Simulation summary

r²SCAN on rescaled PBEsol geometries predicts that a free-standing [110] nanowire (d = 0.46 nm) of Pt [Fm$\bar{3}$m] (3 atoms/cell, competing magnetic order, max. local moment 0.38 μB, net 0.98 μB/cell) (remark: not checked against measurements; functionals differ widely on its moments; its moments gain little, and may vanish with more k-points; another spin state competes) has a G$_{ball}$/A (300 K, transport along the wire) of 1.88 ×10¹⁵ S/m².
DFT-PBEsol predicts that RuAl [Pm$\bar{3}$m] ((001)[100] shear loading, all other σ$_{ij}$ = 0) (remark: the same calculation in r2SCAN missed its lab check; in r2SCAN an instability sets in before the peak) has a theoretical shear strength at the first true-stress peak of 23.5 GPa.
a mean-field microkinetic model on optB88-vdW//rev-vdW-DF2 (worse than guessing on published processes) gives thermal Ru ALD on Ru(0001) using (ethylbenzene)(1,3-butadiene)Ru(0) and O$_{3}$ (doses: 10 Pa for 2 s then 100 Pa for 10 s, with 5 s purges, PhEt: ethylbenzene) (remark: this model missed its lab check; the precursor already loosens a ligand as it lands; the model has no sink for the precursor's carbon, so any that stays limits growth; no sign that the precursor is stable) an ALD window upper limit (scan range 50–400 °C) of 400 °C.
r²SCAN+rVV10 gives a C atom (bonded to 3 H and Ga; one of 2 alike) of intact adsorbed GaMe3 on bare NiSi(010), in the setting Pnma, whose b is the shortest axis (coverage 0.89 per nm²) (remark: the thin slab distorts; the surface is metastable, as it has a lower form; at best metastable, as a reacted form is lower) a length of the C–H bond of 1.09 Å, a length of the C–Ga bond of 1.98 Å and a height above the topmost non-hydrogen atom of the adsorbate-free surface of 3.1 Å.
DFT-HSE06 predicts that substitutional Al on the Ru site in the Ru(0001)/amorphous SiO$_{2}$/Ru(0001) stack with 1.1 extra O atoms per nm² (site in the electrode's interface layer (interface 1), CN(O) = 1, CN(Ru) = 9, 10.5×10¹³ cm⁻²) (remark: one site in one model; run without spin; a hybrid's energy for a metal is a doubtful reference; not checked against measurements) has an E$_{f}$ at the electrode Fermi level, relative to fcc Al and hcp Ru of -1.95 eV.
ωB97M-V/SMD//B3LYP-D4 with 12 explicit outer waters gives the aqueous half-reaction [Cu(NCS)(H2O)5]⁺ + e⁻ ⇌ [Cu(NCS)(H2O)3] + 2 H2O (ligand, in any protonation state: thiocyanate) (remark: the method's mean absolute error on like measurements is 0.19 V) a standard redox potential (vs. SHE) of 0.31 V.
DFT-r2SCAN gives an O atom (bonded to 2 In and 1 Zn; 2.71 Å from the defect) at an O vacancy holding one H (charge +1; as H on metal; the missing O was bonded to 1 Ga and 3 Zn; nearest metals Ga at 1.8 Å, Zn at 2.1 Å, Zn at 2.3 Å, Zn at 2.8 Å and Zn at 2.9 Å) in amorphous InGaZnO4 (cooled at 270 K/ps) (remark: such values missed their lab check; a learned potential made the glass) a ¹⁷O quadrupole coupling constant (C_Q) of 4.31 MHz and a quadrupolar asymmetry of 0.25.
DFT-PBEsol predicts that ZrSn2 [Fddd] (r2SCAN structure, axes a < b < c) has a ⟨v$_{F}$⟩ of 7.42 ×10⁵ m/s.
r²SCAN + SOC gives Zr$_{5}$Pd$_{9}$P$_{7}$ [Amm2] (DFT-r2SCAN optimised structure, a$_{0}$ < c$_{0}$ < b$_{0}$) a ⟨v$_{F}$⟩ of 2.28 ×10⁵ m/s.
rev-vdW-DF2 predicts that an ordered monolayer of the alkyne C10H18 (R-C≡CH → RCC* + ½ H2, R = octyl) on bare Mo(110) (3.58 molecules per nm², 1 per cell) (remark: this kind of calculation missed its lab check) has a film thickness from the topmost atom of the uncoated substrate to the topmost atom of the monolayer, ignoring hydrogen of 8.6 Å.
r²SCAN on r²SCAN+rVV10 geometries gives one Ne atom in a-SiBCN containing 8 at.% H (Si$_{28}$B$_{24}$N$_{54}$C$_{8}$H$_{10}$ cell) (one cell's bottleneck, ring composition 3 Si, 4 B, 1 C, 6 N, center 1.41 Å from the nearest unperturbed host atom, shortest guest–host distance 1.88 Å (Ne–H)) (remark: not checked against measurements; the glass is a bond-switching model) a permeation barrier (highest point on the lowest-barrier path through the glass, relative to the free gas) of 0.89 eV and an energy barrier for diffusion along the easiest path through the glass (highest point minus lowest-energy site) of 0.95 eV.
CCSD(T)//ωB97X-D3(BJ) predicts that gaseous BiI (name: bismuth monoiodide) (remark: not checked against measurements) has a vertical ionization energy of 7.70 eV and an adiabatic ionization energy (AIE) of 7.77 eV.
rev-vdW-DF2//r²SCAN+rVV10 predicts that the reaction Ru(EtCp)2 → C14H17Ru* + H* (by C-H scission, on the surface's metal atoms; Ru(EtCp)2 = bis(ethylcyclopentadienyl)ruthenium) at a full inhibitor layer of butylamine (bound by BuNH2 → C4H10N* + ½ H2; 5.6 per nm²) on bare TiN(100) (1.78 nm² cell) (remark: not checked against measurements; a higher saddle may lie on the way; from a constrained structure, not a true saddle; its electronic state is in doubt; other bonds change too) has an activation energy from the adsorbed state of 2.98 eV.
PBE0-D3(BJ) predicts that the gas-phase reaction W(SiMe3)F5 → WF5 + SiMe3 has a W-Si bond length to the leaving ligand in the reactant of 2.618 Å, an overall Wiberg-Mayer bond order between the leaving ligand and the rest of the complex of 0.74, a relaxed force constant (1/compliance constant) of the scissile bond of 132 N/m, a QTAIM charge of the leaving ligand in the reactant of 0.55 e and a D$_{e}$ (frozen fragment geometries) of 246 kJ mol⁻¹.
DFT-r2SCAN predicts that a single interstitial Cu atom in a-Si$_{4}$O$_{5}$N$_{2}$ (charge +2 e, most stable site in each amorphous cell, cell-averaged) (remark: this method missed its lab check; a learned potential made the glass) has a nearest-neighbor distance of Cu of 1.85 Å.
scalar-relativistic r²SCAN predicts that an isolated pair of neutral Te and I atoms (lowest electronic state found, spin-unrestricted) has a N$_{α}$ − N$_{β}$ at R = 0.35 Å of 3, a N$_{α}$ − N$_{β}$ at R = 0.4 Å of 3, a N$_{α}$ − N$_{β}$ at R = 0.45 Å of 1, a N$_{α}$ − N$_{β}$ at R = 0.5 Å of 1, a N$_{α}$ − N$_{β}$ at R = 0.6 Å of 3 and a N$_{α}$ − N$_{β}$ at R = 0.7 Å of 3.
HSE06-D3(BJ)//r²SCAN+rVV10 with a ωB97M-V cluster correction gives the reaction SiH2Cl2(g) → SiHCl2* + H* (dissociative adsorption) at two bonded surface atoms (bare Ge and bare Ge) on otherwise H-saturated Ge(110) (1.36 nm² surface cell) (remark: not checked against measurements) an adsorption energy of the reactant before it reacts (negative values mean binding) of -0.48 eV and an overall reaction energy, from the separated reactants to the product of -1.86 eV.
PBE0-D3(BJ) gives the gas-phase reaction Si(CF3)Cl3 → Si(CF3)Cl2 + Cl a reaction enthalpy for bond cleavage at 298 K of 449.7 kJ mol⁻¹ and an entropy of reaction, ΔS$_{rxn}$ (T = 298 K, P = 1 bar) of 151 J/(mol K).
DFT-r2SCAN gives a single interstitial Pb atom in a-InGaZnO$_{4}$ (charge +3 e, most stable site in each amorphous cell, cell-averaged) (remark: a learned potential made the glass) a q$_{Bader}$(Pb) of 1.76 e and a total magnetic moment of 1 μB.
r²SCAN+rVV10 gives polar Pca2₁ ZrO$_{2}$ with cation-site fractions of 6.25% Sc and 6.25% Ta (zero pressure, single Zr$_{28}$Sc$_{2}$Ta$_{2}$O$_{64}$ SQS realization, uniform (no nucleation or domain walls) switching via Pbcm with through-plane O displacement past the cations) (remark: not checked against measurements) a ferroelectric switching energy barrier of 126.5 meV per formula unit, a total energy change on polarization reversal with the dopant configuration frozen of 0.3 meV per formula unit and a P$_{s}$ along c (ΔP/2) of 67.0 μC/cm2.
PBEsol ΔSCF on r²SCAN+rVV10 geometries gives an O atom (in ClMoO2; bonded to Mo, and to Y of the surface) of reacted MoO2Cl2 (split into ClMoO2 (on O and Y) and Cl (on Y)) on bare bixbyite Y2O3(111) (coverage 0.52 per nm²) (remark: not checked against measurements; other products may be lower; less sure, as electrons probably drifted into a level that the hole pulls down) a chemical shift ΔE$_{b}$ of the oxygen 1s binding energy relative to oxygen bonded to molybdenum in MoO$_{2}$Cl$_{2}$ vapour of -3.49 eV.
ωB97X-D3(BJ) gives gaseous WSCl3 (name: trichlorosulfidotungsten) a ∠(Cl–W–S)_max of 116 degrees.
ωB97M-V/SMD//B3LYP-D4 gives Ge–H bond cleavage in the germanium cluster model Ge(GeH$_{3}$)F$_{2}$-H by HF$_{2}$⁻ in aqueous solution (explicit solvation by 3 further H2O, 1 mol dm⁻³ etchant, associative mechanism as an alternative to the lowest route found) (remark: this method missed its lab check; rough, as a constrained structure stands in for a saddle; ωB97M-V's barriers for Ge and SiGe are far above those from measured etch rates) a ΔG‡ at 25 °C (maximum rise in G from the reactants or any prior minimum) of 117.7 kJ mol⁻¹.
r²SCAN+rVV10//rev-vdW-DF2 predicts that SiClN(CH$_{3}$)$_{2}$* → N(CH$_{3}$)$_{2}$* + SiCl* on Si-terminated NiSi$_{2}$(111) (remark: not checked against measurements) has a Δ$_{r}$E for separately adsorbed species of 0.35 eV.